Task: estimate the rVV10 result for Br (#166).
Answer: lowest ω_opt(Γ) (< 0 if imaginary) -42.03 1/cm

Task: estimate the MACE-MPA-0 (machine-learned potential) result for Au3In (#139).
Answer: lowest ω_opt(Γ) (< 0 if imaginary) 36.27 1/cm

Task: estimate the r2SCAN result for In3AlP3Sb (#160).
Answer: lowest ω_opt(Γ) (< 0 if imaginary) 59.32 1/cm

Task: estimate the PBEsol result for AuGaTe2 (#122) (lattice parameters set to AuInTe2 values).
Answer: lowest ω_opt(Γ) (< 0 if imaginary) 28.03 1/cm

Q: What does r2SCAN+D3(BJ) give for VMo2S5Se (#156)?
A: The lowest ω_opt(Γ) (< 0 if imaginary) is 26.05 1/cm.

Q: What does r2SCAN give for Ta5Ru (#65) (under uniaxial strain of +1.5% in the [100] direction)?
A: The lowest ω_opt(Γ) (< 0 if imaginary) is 104.4 1/cm.

Task: estimate the MACE-MPA-0 (machine-learned potential) result for C3Si2 (#141).
Answer: lowest ω_opt(Γ) (< 0 if imaginary) 109.7 1/cm

Task: estimate the MACE-MPA-0 (machine-learned potential) result for InGaS2Se (#8) (+2.25% biaxial strain parallel to (001), zero out-of-plane strain).
Answer: lowest ω_opt(Γ) (< 0 if imaginary) 28.58 1/cm

Task: estimate the HSE06 result for BeZn4S3Te2 (#160) ((10-10) in-plane biaxial strain of +2%).
Answer: lowest ω_opt(Γ) (< 0 if imaginary) 36.24 1/cm

Task: estimate the AM05 result for Mg3Pt2Au (#123).
Answer: lowest ω_opt(Γ) (< 0 if imaginary) 62.72 1/cm

Q: What does PBEsol give for NbWAl (Fmm2)?
A: The lowest ω_opt(Γ) (< 0 if imaginary) is 92.31 1/cm, the e-ph coupling constant is 0.366 and the electronic mean free path ℓ at room temperature is 5.553 nm.

Q: What does r2SCAN give for TiTaCo2Si2 (#38) ((010) in-plane biaxial strain of -2.4%)?
A: The lowest ω_opt(Γ) (< 0 if imaginary) is 100.6 1/cm.

Task: estimate the PET-OMat-S (machine-learned potential) result for TaNi (#11).
Answer: lowest ω_opt(Γ) (< 0 if imaginary) 91.77 1/cm

Task: estimate the MACE-MPA-0 (machine-learned potential) result for BaScPdCd (#160).
Answer: lowest ω_opt(Γ) (< 0 if imaginary) 60.00 1/cm

Task: estimate the PET-OMat-S (machine-learned potential) result for Ta2NbN3 (Ima2).
Answer: lowest ω_opt(Γ) (< 0 if imaginary) 156.0 1/cm

Q: What does PBEsol give for PoO2 (#225) (+3% biaxial strain parallel to (001), zero out-of-plane strain)?
A: The lowest ω_opt(Γ) (< 0 if imaginary) is 154.9 1/cm.

Task: estimate the PET-OMAD-S (machine-learned potential) result for Na2MgCdAs2 (#115).
Answer: lowest ω_opt(Γ) (< 0 if imaginary) 82.52 1/cm

Q: What does r2SCAN give for Ta5Pd2 (#139) (+2.4% biaxial strain parallel to (001), zero out-of-plane strain)?
A: The lowest ω_opt(Γ) (< 0 if imaginary) is 61.15 1/cm.

Q: What does SG4 give for PdSnSe2 (R-3m)?
A: The lowest ω_opt(Γ) (< 0 if imaginary) is 92.91 1/cm.

Q: What does HISS give for ScRhFeCd (#216) (remark: doubtful: the run may have ended in a false, metastable or unconverged electronic or spin state)?
A: The lowest ω_opt(Γ) (< 0 if imaginary) is -93.65 1/cm.

Q: What does r2SCAN give for ZrSi2C3 (#44)?
A: The lowest ω_opt(Γ) (< 0 if imaginary) is 177.3 1/cm, the mean κ_lat (T = 300 K) is 43.54 W/(m K) and the direction-averaged lattice contribution to the thermal conductivity at room temperature with every element isotopically pure is 47.46 W/(m K).

Task: estimate the r2SCAN result for Ag2InGaSeTe3 (P1) (at 6 GPa) (remark: doubtful: this method may have relaxed the cell to another structure than the given one).
Answer: lowest ω_opt(Γ) (< 0 if imaginary) 19.77 1/cm

Task: estimate the HSEsol result for Ta4WV (#123).
Answer: lowest ω_opt(Γ) (< 0 if imaginary) 18.61 1/cm

Q: What does r2SCAN give for SrCa2Bi2 (#164)?
A: The lowest ω_opt(Γ) (< 0 if imaginary) is 56.61 1/cm, the mean κ_lat (T = 300 K) is 2.289 W/(m K), the κ_L (⊥ c, 300 K) is 2.261 W/(m K), the κ_L,c(300 K) is 2.344 W/(m K) and the direction-averaged lattice contribution to the thermal conductivity at room temperature with every element isotopically pure is 2.297 W/(m K).

Q: What does r2SCAN give for CoPdNi2 (R3m) (-1.2% biaxial strain in the (0001) plane)?
A: The lowest ω_opt(Γ) (< 0 if imaginary) is 73.19 1/cm.

Task: estimate the PBEsol result for Mg2Hg2ZnS5 (#160) (-2.25% biaxial strain parallel to (11-20), zero out-of-plane strain).
Answer: lowest ω_opt(Γ) (< 0 if imaginary) 15.31 1/cm

Task: estimate the r2SCAN result for LiCuSc2Se4 (#121).
Answer: lowest ω_opt(Γ) (< 0 if imaginary) 60.26 1/cm

Task: estimate the r2SCAN+D3(BJ)-ATM result for LiIrSe2 (#164) (lattice parameters set to LiIrS2 values).
Answer: lowest ω_opt(Γ) (< 0 if imaginary) 184.9 1/cm

Q: What does HSE06 give for Ag5Al (P4/mmm) (+1.5% uniaxial strain along [100])?
A: The lowest ω_opt(Γ) (< 0 if imaginary) is 57.04 1/cm.

Task: estimate the PBEsol result for BaV2O6 (#12).
Answer: lowest ω_opt(Γ) (< 0 if imaginary) 64.33 1/cm

Q: What does MACE-MPA-0 (machine-learned potential) give for fluorite-type NiSi2 (+2.25% biaxial strain parallel to (110), zero out-of-plane strain)?
A: The lowest ω_opt(Γ) (< 0 if imaginary) is 233.5 1/cm.

Q: What does HSEsol+SOC give for MoPtAl2 (P4/mmm) (-3% biaxial strain in the (001) plane)?
A: The lowest ω_opt(Γ) (< 0 if imaginary) is 95.90 1/cm.